{"compound": "C1 F1 Ga1 O3", "space_group": "Pnnm", "method": "r²SCAN+rVV10", "magnetic moment per atom [μ_B/atom]": 0.00}
{"compound": "Au2 Co1 Pd2", "space_group": "I4/mmm", "method": "r2SCAN", "ρ [g/cm³]": 14.41, "decomposition energy ΔEd (compound minus competing phases) [meV atom⁻¹]": 59, "crystal binding energy relative to isolated atoms [eV per atom]": 3.98, "total density of states (TDOS) at EF [per eV per atom]": 0.66}